Computed values

Calculations on LiIrTe2 (space group P-3m1) with TASK yield a hole mass (harmonic mean over directions) of 0.384 m_e.
Calculations on Li4OI2 (space group I4/mmm) with r2SCAN (remark: doubtful) yield a hole mass (harmonic mean over directions) of 1.694 m_e.
With r²SCAN+D3(BJ), we obtain for CaSnSi2O7 (space group C2) (remark: doubtful) a hole mass (harmonic mean over directions) of 2.719 m_e.
Calculations on Ga7AlS8 (space group P3m1) with r²SCAN+D3(BJ) yield a hole mass (harmonic mean over directions) of 0.617 m_e.
Calculations on CdIn2S2Se2 (space group C2) with r²SCAN+D3(BJ) yield a hole mass (harmonic mean over directions) of 0.386 m_e.
With r2SCAN, we obtain for Ti3GeN4O2 (space group P1) (remark: doubtful) a hole mass (harmonic mean over directions) of 2.017 m_e.
Calculations on CsScSeTe (space group R3m) with PBEsol yield a hole mass (harmonic mean over directions) of 0.309 m_e, a shear modulus (Hill average) of 21.82 GPa, a Young's modulus (Hill average) of 54.67 GPa, an elastic constant C11 of 63.28 GPa and an elastic constant C12 of 18.88 GPa.
Calculations on BaRuCdH6 (space group Cm) with rev-vdW-DF2 (remark: doubtful) yield a hole mass (harmonic mean over directions) of 1.721 m_e.
Calculations on Li2PbSSe2 (space group Cmc21) with optB88-vdW yield a hole mass (harmonic mean over directions) of 2.077 m_e.
With LDA, we obtain for BaNb2F6 (space group P-31m) (remark: doubtful: the gap is so narrow that the bands may be inverted) a hole mass (harmonic mean over directions) of 0.191 m_e.
Calculations on B2CS (space group I-42d) with PBEsol yield a hole mass (harmonic mean over directions) of 0.334 m_e, a shear modulus (Hill average) of 217.9 GPa, a Young's modulus (Hill average) of 492.5 GPa, an elastic constant C11 of 460.9 GPa and an elastic constant C12 of 83.52 GPa.
With MGGAC, we obtain for KInS2 (space group P3m1) (remark: doubtful) a hole mass (harmonic mean over directions) of 0.964 m_e.
With PBEsol, we obtain for LaY2LuO6 (space group P3m1) a hole mass (harmonic mean over directions) of 1.242 m_e, a shear modulus (Hill average) of 41.20 GPa, a Young's modulus (Hill average) of 112.9 GPa, an elastic constant C11 of 235.2 GPa and an elastic constant C12 of 152.9 GPa.
With HSE12, we obtain for GaVO4 (space group C2/m) a hole mass (harmonic mean over directions) of 1.661 m_e, a shear modulus (Hill average) of 62.04 GPa, a Young's modulus (Hill average) of 162.5 GPa, a highest zone-centre vibration of the computed cell of 1029 cm⁻¹, a Poisson's ratio (Hill average) of 0.309 and a longitudinal speed of sound in a polycrystal of 7.033 km/s.
With rev-vdW-DF2, we obtain for AuPS2 (space group Pm) (remark: doubtful) a hole mass (harmonic mean over directions) of 0.850 m_e.
Calculations on KLaSn2O6 (space group Imm2) with BEEF-vdW yield a hole mass (harmonic mean over directions) of 1.886 m_e.
With PBEsol, we obtain for Rb2SiP2 (space group Ibam) a hole mass (harmonic mean over directions) of 0.798 m_e, a shear modulus (Hill average) of 11.70 GPa, a Young's modulus (Hill average) of 30.05 GPa, a Poisson's ratio (Hill average) of 0.284 and a longitudinal speed of sound in a polycrystal of 3.605 km/s.
Calculations on NaLiMgSe2 (space group I-4m2) with TM yield a hole mass (harmonic mean over directions) of 0.768 m_e.
Calculations on Na6O2S (space group P-31m) with LDA (remark: doubtful) yield a hole mass (harmonic mean over directions) of 5.077 m_e.
With PBEsol, we obtain for Ba3SSe2 (space group P-3m1) a hole mass (harmonic mean over directions) of 0.488 m_e, a shear modulus (Hill average) of 23.79 GPa, a Young's modulus (Hill average) of 60.11 GPa, an elastic constant C11 of 72.16 GPa and an elastic constant C12 of 23.38 GPa.
Calculations on Lu2GeMoO8 (space group I-4) with PBEsol (remark: doubtful) yield a hole mass (harmonic mean over directions) of 3.432 m_e.
Calculations on Cs2Rb3H5 (space group C2/m) with r2SCAN (remark: doubtful) yield a hole mass (harmonic mean over directions) of 1.196 m_e.
Calculations on KCdSbI5Br (space group P1) with r2SCAN (remark: doubtful) yield a hole mass (harmonic mean over directions) of 2.153 m_e.
Calculations on RbKPb2S3 (space group Cm) with LDA (remark: doubtful) yield a hole mass (harmonic mean over directions) of 1.290 m_e.